Simulation summary

## Ni_5 cluster on the clean Ti-terminated TiN(111) surface, lowest form found, unreacted with the surface
RPBE results
remark: the same calculation in r2SCAN+rVV10 missed its lab check; the program warned about an electronic state; the slab's magnetism may be an artefact
−E_form per atom of the adsorbed cluster, relative to isolated adatoms (positive = stable): 0.22 eV
E_(N−1) + E_1 − E_N (adsorbed clusters and isolated adatom): 0.42 eV

## Au_6/ML-WSe2 (ML = monolayer), lowest form found, unreacted with the surface
HSE06+D3(BJ)//r2SCAN+rVV10 results
remark: the same calculation in r2SCAN+rVV10 missed its lab check; the flat form isn't level
−E_form per atom of the adsorbed cluster, relative to isolated adatoms (positive = stable): 1.40 eV
average binding energy per atom of the supported cluster, free-atom reference (positive = bound): 2.35 eV
E_4 + E_2 − E_N (adsorbed clusters, N the total number of atoms): 1.91 eV

## a 2-atom In cluster on bare MgO(100), lowest form found, unreacted with the surface
HSE06+D3(BJ)//r2SCAN+rVV10 results
remark: the same calculation in r2SCAN+rVV10 missed its lab check
−E_form per atom of the adsorbed cluster, relative to isolated adatoms (positive = stable): 0.61 eV
E_(N−1) + E_1 − E_N (adsorbed clusters and isolated adatom): 1.22 eV
average binding energy per atom of the supported cluster, free-atom reference (positive = bound): 1.54 eV

## a 3-atom Mo cluster on bare InP(110), lowest form found, including any reaction with the surface
PBEsol results
remark: the same calculation in r2SCAN+rVV10 missed its lab check; may include a change of the surface itself; an atom lies within the surface; it reacts with the surface, and a lower structure may well be missing
−E_form per atom of the adsorbed cluster, relative to isolated adatoms (positive = stable): 1.40 eV
E_form per atom (vs. bulk metal): 1.31 eV
average binding energy per atom of the supported cluster, free-atom reference (positive = bound): 5.81 eV

## a 5-atom W cluster on monolayer 1T-HfS2, lowest form found, unreacted with the surface
PBEsol results
remark: the same calculation in r2SCAN+rVV10 missed its lab check; rests on an intact structure that is metastable against reacting with the surface
−E_form per atom of the adsorbed cluster, relative to isolated adatoms (positive = stable): 0.59 eV
E_(N−1) + E_1 − E_N (adsorbed clusters and isolated adatom): 0.95 eV
E_form per atom (vs. bulk metal): 2.88 eV
average binding energy per atom of the supported cluster, free-atom reference (positive = bound): 6.26 eV
E_3 + E_2 − E_N (adsorbed clusters, N the total number of atoms): 3.53 eV

## Ir_2 on low-temperature (α) cristobalite SiO2(101), 4.9 Cl·nm⁻², lowest form found, unreacted with the surface
r2SCAN+rVV10 results
remark: this method missed its lab check; an atom lies within the surface; rests on an intact structure that is metastable against reacting with the surface
−E_form per atom of the adsorbed cluster, relative to isolated adatoms (positive = stable): 1.13 eV
E_(N−1) + E_1 − E_N (adsorbed clusters and isolated adatom): 2.26 eV
E_form per atom (vs. bulk metal): 4.85 eV
average binding energy per atom of the supported cluster, free-atom reference (positive = bound): 2.73 eV

## a 4-atom Pt cluster on Cu(111), lowest form found, unreacted with the surface
r2SCAN+rVV10 results
remark: this method missed its lab check; a larger cell may hold a lower, longer shape
−E_form per atom of the adsorbed cluster, relative to isolated adatoms (positive = stable): 0.50 eV
E_(N−1) + E_1 − E_N (adsorbed clusters and isolated adatom): 0.59 eV
E_form per atom (vs. bulk metal): 0.88 eV
average binding energy per atom of the supported cluster, free-atom reference (positive = bound): 5.23 eV
E_2 + E_2 − E_N (adsorbed clusters, N the total number of atoms): 0.98 eV

## adsorbed aluminum cluster of 2 atoms on clean ZrN(100), lowest form found, unreacted with the surface
r2SCAN+rVV10 results
remark: this method missed its lab check
−E_form per atom of the adsorbed cluster, relative to isolated adatoms (positive = stable): 0.20 eV
E_(N−1) + E_1 − E_N (adsorbed clusters and isolated adatom): 0.40 eV
E_form per atom (vs. bulk metal): -0.03 eV
average binding energy per atom of the supported cluster, free-atom reference (positive = bound): 3.77 eV

## a 4-atom Ni cluster on bare monoclinic HfO2(-111), lowest form found, unreacted with the surface
PBEsol results
remark: the same calculation in r2SCAN+rVV10 missed its lab check; rests on an intact structure that is metastable against reacting with the surface
−E_form per atom of the adsorbed cluster, relative to isolated adatoms (positive = stable): 1.34 eV
E_(N−1) + E_1 − E_N (adsorbed clusters and isolated adatom): 2.02 eV

## a 3-atom In cluster on Mo(110), lowest form found, unreacted with the surface
RPBE results
remark: the same calculation in r2SCAN+rVV10 missed its lab check
−E_form per atom of the adsorbed cluster, relative to isolated adatoms (positive = stable): 0.10 eV
E_(N−1) + E_1 − E_N (adsorbed clusters and isolated adatom): 0.14 eV
average binding energy per atom of the supported cluster, free-atom reference (positive = bound): 2.67 eV

## 6-atom W cluster on clean W2N(001) in the tetragonal β-Mo2N structure type, lowest form found, unreacted with the surface
RPBE results
remark: the same calculation in r2SCAN+rVV10 missed its lab check; a larger cell may hold a lower, longer shape; rests on an intact structure that is metastable against reacting with the surface; the surface is metastable, as it has a lower form
−E_form per atom of the adsorbed cluster, relative to isolated adatoms (positive = stable): 0.97 eV
E_(N−1) + E_1 − E_N (adsorbed clusters and isolated adatom): 1.29 eV
E_form per atom (vs. bulk metal): 1.52 eV
average binding energy per atom of the supported cluster, free-atom reference (positive = bound): 6.14 eV
E_4 + E_2 − E_N (adsorbed clusters, N the total number of atoms): 2.52 eV
E_3 + E_3 − E_N (adsorbed clusters, N the total number of atoms): 2.38 eV

## adsorbed Zn cluster of size n = 6 on Si(111) whose top Si atoms each carry one H, lowest form found, unreacted with the surface
rev-vdW-DF2 results
remark: the same calculation in r2SCAN+rVV10 missed its lab check; a larger cell may hold a lower, longer shape; rests on an intact structure that is metastable against reacting with the surface
−E_form per atom of the adsorbed cluster, relative to isolated adatoms (positive = stable): 0.16 eV
E_(N−1) + E_1 − E_N (adsorbed clusters and isolated adatom): 0.24 eV
E_form per atom (vs. bulk metal): 0.84 eV
average binding energy per atom of the supported cluster, free-atom reference (positive = bound): 0.27 eV
E_4 + E_2 − E_N (adsorbed clusters, N the total number of atoms): 0.35 eV
E_3 + E_3 − E_N (adsorbed clusters, N the total number of atoms): 0.42 eV